When an ordered alloy formed by replacing 1 out of every 32 Si atoms with As in Si (Fd-3m, #227) (Si31As (I-43m), uncharged cell, stretched in the [111] direction with all other strains free to relax) is calculated with DFT-PBEsol, the true stress at 15% tensile strain is 18.0 GPa, the true stress at 17.5% tensile strain is 18.4 GPa and the true stress at 18.8% tensile strain is 18.2 GPa. When the reaction Si-N + HCl → Si-Cl + H-N of one molecule with one Si-N bond in Si40O40N18C10H14 model of amorphous SiOCN with 11 at.% hydrogen (one representative reaction site, 1.74 Å bond, target Si linked to 3 O and 1 N, leaving-group N linked to 1 H and 2 Si at 107° and 139° to that bond) is calculated with rev-vdW-DF2 on r²SCAN+rVV10 geometries (remark: barely checked against measurements; the glass is a bond-switching model; probably about 0.2 eV too low, to judge by coupled cluster on molecules; the attacked bond doesn't fully break), the ΔE‡ (relative to the separated gas molecule and glass) is 1.45 eV and the energy barrier relative to the most stable pre-reaction complex at the bond is 1.93 eV. When an O atom (bonded to 2 Ga and 1 Zn; 2.93 Å from the defect) at interstitial H (charge -1; as H on metal; nearest metals Ga at 1.5 Å, Zn at 2.6 Å, Ga at 3.0 Å, Ga at 3.0 Å and Ga at 3.1 Å) in amorphous 1:3:2 indium-gallium-zinc oxide is calculated with DFT-r2SCAN (remark: such values missed their lab check; a learned potential made the glass; usually not the lowest form at this charge), the C_Q(¹⁷O) is 4.89 MHz and the quadrupole asymmetry parameter η is 0.28. When an O atom (bonded to 2 In and 2 Zn; 3.53 Å from the defect) at an O vacancy (charge 0; the missing O was bonded to 2 In, 1 Ga and 1 Zn; nearest metals In at 2.0 Å, In at 2.1 Å, Ga at 2.4 Å, Zn at 2.4 Å and In at 3.2 Å) in amorphous InGaZnO4 (a-InGaZnO4) is calculated with DFT-r2SCAN (remark: such values missed their lab check; a learned potential made the glass), the C_Q(¹⁷O) is -2.49 MHz and the quadrupole asymmetry parameter η is 0.66. We ran RPBE//r²SCAN+rVV10 on the removal of one surface atom as GaF3(g) on hydroxylated β-Ga2O3(010) (terminal OH: 5.8 nm⁻², bridging OH: 5.8 nm⁻²) after 11.6 OH → F substitutions per nm² (cell area 1.37 nm²) (remark: not checked against measurements; a rebuilt layer, which a real surface needn't reach; an upper bound) and found that its lowest removal energy found among the sites, with any ligands supplied by the surface is 2.88 eV. We ran harmonic transition-state theory on RPBE//rev-vdW-DF2 on the dissociation of adsorbed CH3CHCH2 into adsorbed CH2CHCH2 and H on CO-precovered Rh(111) (9.9 CO per nm²) (A = 1.01 nm²) and found that its lg(k_rev/s⁻¹) at 300 °C, site-normalised, unit coverages is 8.8. We ran DFT-r2SCAN on C on the Si site paired with a H interstitial in low quartz (SiO2) (charge +1, C1 symmetry, local vibrational mode: the 5th highest of 6, a bend or wag of H across its bond to O, in a phonon gap) and found that its KE(defect H)/KE(mode) is 0.80, its fraction of the mode's kinetic energy on a nearby Si atom is 0.07, its mode kinetic energy fraction on O at 0.97 Å from the defect's H is 0.05 and its tilt of the defect H atom's oscillation direction away from the c-axis is 71 degrees. We ran ωB97M-V//ωB97X-D3(BJ) on the gas-phase dissociation InMe2(GeH3)⁻ → InMe(GeH3) + CH3⁻ (remark: not checked against measurements) and found that its dissociation energy at 0 K is 3.35 eV. When initially bare rutile TiO2(110), after adsorbing 7.8 HF per nm² (1.15 nm² cell) is calculated with r²SCAN+rVV10 (remark: a rebuilt layer, which a real surface needn't reach; from a provisional projection; sensitive to the slab's thickness), the mean H-O ICOHP for added H bonded to 1 O is -8.23 eV and the mean hydrogen–oxygen bond order (ICOBI) for added hydrogen bound to 1 O is 0.65. When intact adsorbed hexafluoroacetylacetone (enol) on a-Al2O3 (7.2 OH/nm²) (coverage = 0.90/nm2) is calculated with r²SCAN on r²SCAN+rVV10 geometries (remark: one small patch, and a learned potential made the glass; the surface is metastable, as it has a lower form), the vacuum-level shift upon adsorption (vs. the adsorbate-free surface) is 0.07 eV. When an intermediate of the gas-phase silylation Ir(EtCp)(cod) + SiH4 → Ir(SiH3)(cod) + EtCpH (singlet, whose only reacting bonds are the old Ir-C and the new Ir-Si; EtCpH: 1-ethylcyclopentadiene, cod: 1,5-cyclooctadiene) is calculated with ωB97M-V//ωB97X-D3(BJ) (remark: not checked against measurements), the 298 K enthalpy referenced to the isolated reactants is 49.1 kJ/mol. When W on the Hf site in baddeleyite-type HfO2 (net magnetization 0 μB (q = +2), 1 μB (q = +1)) is calculated with DFT-r2SCAN (remark: such energies were too low in their lab check), the Eem^vert (e⁻ capture, initial q = +2) is 1.52 eV and the vertical photoionization energy for electron emission from charge state +1 is 3.21 eV.